a-InGaZnO$_{4}$ cooled at a rate of 3 × 10¹² K/s, O atom (bonded to 1 In and 2 Ga at 1.86 to 2.11 Å), melt-quench model no. 7, without defects by r²SCAN with semicore states (remark: such values missed their lab check; a learned potential made the glass) => oxygen-17 quadrupolar coupling C_Q 5.82 MHz
tetragonal HfO$_{2}$:Sc,Nb (P42/nmc, 12.5% Sc and 12.5% Nb relative to all cations), σ = 0, single SQS configuration, Hf$_{24}$Sc$_{4}$Nb$_{4}$O$_{64}$ by LDA (remark: not checked against measurements; the tetragonal cell is distorted, and is tetragonal only on average) => one third of the trace of the optical dielectric tensor 5.40
amorphous SiO2 with 4.1 OH per nm², reaction [C4H7O2]* + Ru(tmm)(CO)3 → [C4H7O2]Ru(tmm)(CO)2* + CO (Ru(tmm)(CO)3 = tricarbonyl(trimethylenemethane)ruthenium) at a full inhibitor layer of butanoic acid (bound by nPrCOOH + OH* → C4H7O2* + H2O; 3.4 per nm²), 1.45 nm² cell by r²SCAN+rVV10 (remark: not checked against measurements; an unconfirmed saddle; one patch of a glass that a learned potential made; the slab has a lower form) => apparent activation energy relative to the separated reactants 1.35 eV, activation barrier from the adsorbed state 2.05 eV
formation of cyclo[CCCH(O)CHCH]* and H* from cyclo[CCHCH(O)CHCH]* on the Ru(10$\bar{1}$1) facet by RPBE//rev-vdW-DF2 => transition-state energy relative to the adsorbed reactant 0.97 eV
hydroxylated ($\bar{1}$11) face of monoclinic-phase HfO$_{2}$ bearing 2.3 terminal and 2.3 bridging OH groups per square nanometer, C atom (bonded to H, 2 C and Mg; one of 5 alike) of intact adsorbed MgCp2, surface coverage 0.76 nm⁻² by HSE06 ΔSCF on r²SCAN+rVV10 geometries (remark: its lab check passed, but had no case like this; partly dissociated, with a bond stretched by over 18%) => C 1s BE (vs. E$_{vac}$ of the adsorbate-free surface, one-point calibration to experiment) 288.56 eV